Sc/F co-doped ZrO2 (antipolar o-phase, Pbca, 12.5% Sc on cation sites, 6.25% F on anion sites), zero external stress, random alloy modelled by one Zr28Sc4O60F4 SQS | r2SCAN+rVV10 | effective coordination number around F: 2.9 | mean bond distance of F to its bonded neighbours: 2.220 Å
monoclinic (P21/c) HfO2 with N on 3.12% of the anion sites and F on 3.12% of the anion sites, fully relaxed Hf32O60N2F2 supercell | r2SCAN+rVV10 | effective coordination number around F: 2.9 | mean bond distance of F to its bonded neighbours: 2.206 Å
P42/nmc tetragonal HfO2:(Gd,F), Gd on 6.25% of cation sites, F on 3.12% of anion sites, zero external stress, random alloy modelled by one Hf30Gd2O62F2 SQS | r2SCAN+rVV10 (remark: the tetragonal cell is distorted, and is tetragonal only on average) | effective coordination number around F: 2.7 | mean bond distance of F to its bonded neighbours: 2.192 Å
monoclinic (P21/c) HfO2 where Y occupies 12.5% of the cation sites and F occupies 6.25% of the anion sites, zero external stress, random alloy modelled by one Hf28Y4O60F4 SQS | r2SCAN+rVV10 | effective coordination number around F: 2.9 | mean bond distance of F to its bonded neighbours: 2.204 Å